Within r²SCAN+rVV10, the band of the Si-O stretch of OH bonded to Hf and Si (one mode per cell) at the reacting site after the step O-HfCl3* + NH3 → O-HfCl2(NH2)* + HCl (earlier: HfCl4 binds at O-H and loses Cl as HCl) on hydroxylated α-cristobalite SiO2(101) (single silanols, 4.9 OH/nm²) (cell area 1.6 nm²) (remark: such values missed their lab check in r2SCAN+rVV10; the product may have lower forms) is found to have a harmonic wavenumber of 836 cm-1 and a harmonic wavenumber with D in place of H of 852 cm-1.
The recoil ejection of HfCl from the surface of amorphous HfO2 with 6.7 OH per nm², then modified (added HCl: 0.8 per nm²) (kick along the outward normal to the group HfCl as a whole, which has 6 Hf-O bonds to the surface and whose Hf lies 3.26 Å below the highest atom, 1.19 nm² cell at 0 K) was studied in r²SCAN molecular dynamics (remark: not checked against measurements; may be off, as the trajectory didn't conserve energy well; a learned potential made the glass), where its outward kinetic energy left to the HfClO(OH) once it has escaped (estimated after a recoil of 20.41 eV) equals 1.13 eV.
Within r²SCAN ΔSCF on r²SCAN+rVV10 geometries, a surface Si atom (bonded to Si and 4 Ti, and to Hf of the adsorbate; 0.2 Å below the adsorbate-free surface's top heavy atom) beside intact adsorbed HfCp(NMe2)3 on bare C54-phase TiSi2(001) (θ = 0.64 nm⁻²) (remark: its lab check passed, but had no case like this; the thin slab distorts; the surface is metastable, as it has a lower form; partly dissociated, with a bond stretched by over 18%; at best metastable, as a reacted form is lower) is found to have a core-level Si 2p3/2 binding energy (from the Fermi level, calibrated to one measured line) of 99.09 eV, a core-level Si 2p3/2 binding-energy shift (relative to the substrate's own line) of 0.12 eV, an initial-state part of the Si 2p3/2 shift (relative to the substrate's own line) of 0.14 eV and a final-state (screening) part of the Si 2p3/2 shift (relative to the substrate's own line) of -0.02 eV.
Within HSE06, the (Si_Al–V_N) defect complex in AlN (spin magnetic moments of 0 and 1 μB in charge states -2 and -3, respectively) (remark: one charge is never the lowest (negative U); one vibration describes it poorly; such values missed their lab check) is found to have a Huang Rhys factor (charge -2, from the geometry of charge -3) of 23, an effective phonon energy (charge -2, along the -2/-3 configuration coordinate) of 41 meV, a Huang Rhys factor (charge -3, from the geometry of charge -2) of 28, an effective phonon energy (charge -3, along the -2/-3 configuration coordinate) of 35 meV and an emission width at 0 K (hole capture at charge -3) of 0.40 eV.
The band of the antisymmetric N-H stretch of weakly hydrogen-bonded NH2 bonded to Hf and Si (one mode per cell) at the reacting site before the step N-HfCl3* + N2H4 → N-HfCl2(NHNH2)* + HCl (earlier: HfCl4 binds at N-H and loses Cl as HCl) on β-Si3N4(0001) with 6.0 NH2 and 6.0 NH per nm² (1.5 nm² cell) was studied in rev-vdW-DF2 (remark: not checked against measurements), where its infrared intensity (per cell, field normal to the surface) equals 11 km/mol.
Within r2SCAN, (111) cleavage through a layer of substitutional P on Si sites in Si (Fd-3m, #227) (7.8 P atoms/nm² (1 per primitive in-plane cell), charge-neutral supercell, cleaved between atomic layers 2.36 Å apart) is found to have a traction (at a rigid opening of 0.25 Å) of 17.0 GPa, a traction (at a rigid opening of 0.33 Å) of 17.7 GPa, a traction (at a rigid opening of 0.45 Å) of 16.3 GPa, a traction (at a rigid opening of 0.65 Å) of 10.0 GPa, a traction (at a rigid opening of 0.9 Å) of 6.54 GPa and a traction (at a rigid opening of 1.4 Å) of 2.30 GPa.